Computed values

Ba2Mg5Ag5 (space group Pmmm) was studied in LAK, where its DOS within ~0.4 eV of EF equals 0.515 states/eV per atom.
A Te atom occupying a P lattice site in Y4AsPSe2 (space group P2/m) (1 in every 4 substituted) was studied in r2SCAN, where its DOS within ~0.4 eV of EF equals 0.329 states/eV per atom.
A Ta atom occupying a Nb lattice site in Sc3NbO (space group R-3m) (1 in every 7 substituted) was studied in r2SCAN+D3(BJ)-ATM, where its DOS within ~0.4 eV of EF equals 1.039 states/eV per atom.
Within r2SCAN, a vanadium atom occupying a Cr lattice site in CrCu7 (space group Fm-3m) (1 in every 4 substituted) is found to have a DOS within ~0.4 eV of EF of 0.362 states/eV per atom, an electron spin polarization in an energy window around EF of 0.64 %, a net spin magnetic moment per cell of 15.83 Bohr magnetons and a maximum local spin moment of 3.583 Bohr magnetons.
Within MS-PBEl, AgZnBi (space group C2/m) is found to have a DOS within ~0.4 eV of EF of 0.247 states/eV per atom.
Within r2SCAN, CuFe4Pd2Ni (space group P4/mmm) is found to have a DOS within ~0.4 eV of EF of 0.639 states/eV per atom, an electron spin polarization in an energy window around EF of -56.21 % and a maximum local spin moment of 3.030 Bohr magnetons.
Within HSE06, a Ge atom occupying an In lattice site in Mg3In (space group P63/mmc) (1 in every 12 substituted) is found to have a DOS within ~0.4 eV of EF of 0.382 states/eV per atom.
Within PBEsol, a neutral Se-site vacancy (next to 2 Cu and 2 Ge) in copper germanium selenide (space group P31m) (calculated in a cell of 36 atoms) is found to have a DOS within ~0.4 eV of EF of 0.366 states/eV per atom.
A neutral N interstitial in Ti8Al4C3N (space group P2/m) (calculated in a cell of 32 atoms) was studied in PBEsol, where its DOS within ~0.4 eV of EF equals 0.408 states/eV per atom.
Within r2SCAN, Hf2ZrIrN (space group Cmcm) is found to have a DOS within ~0.4 eV of EF of 0.460 states/eV per atom.
Within PBEsol, a Ge atom occupying a Ru lattice site in ruthenium diboride (space group Pmmn) (1 in every 8 substituted) is found to have a DOS within ~0.4 eV of EF of 0.287 states/eV per atom.
Within OFR2, a neutral Si-on-Ge antisite (3-fold site) in Pt3Pd3Ge2Si (space group P3) (calculated in a cell of 27 atoms) is found to have a DOS within ~0.4 eV of EF of 0.204 states/eV per atom.
Within r2SCAN, a Nb atom occupying a Ti lattice site in TiVMo2O6 (space group R3) (1 in every 4 substituted) (remark: doubtful: the cells may differ in a second way, such as a distortion that only some of them made, so their differences needn't come from the stated change) is found to have a DOS within ~0.4 eV of EF of 0.186 states/eV per atom and an electron spin polarization in an energy window around EF of -1.11 %.
Within HSE06, a neutral Fe-site vacancy (11-fold site) in ordered Fe5Ga0.5Al2.5 (space group C2) (calculated in a cell of 32 atoms) (remark: doubtful: the cells may differ in a second way, such as a distortion that only some of them made, so their differences needn't come from the stated change) is found to have a DOS within ~0.4 eV of EF of 0.318 states/eV per atom, an electron spin polarization in an energy window around EF of -24.11 %, a net spin magnetic moment per cell of 50.34 Bohr magnetons and a maximum local spin moment of 3.015 Bohr magnetons.
Within HSE06, InAl5N4P2 (space group Cm) is found to have a DOS within ~0.4 eV of EF of 0.027 states/eV per atom.
A neutral Ti-site vacancy (next to 3 O) in Ti8CO4 (space group P-4m2) (calculated in a cell of 26 atoms) was studied in GFN1-xTB (tight binding), where its DOS within ~0.4 eV of EF equals 2.237 states/eV per atom.